Computed values

compound	symmetry	method	remark	magnetocrystalline anisotropy (positive for an easy axis) [meV/atom]	magnetocrystalline anisotropy per volume (positive for an easy axis) [MJ/m³]
Zn2Au4FeMn	P4/mmm	DFT-LDA	doubtful	-0.033	-0.352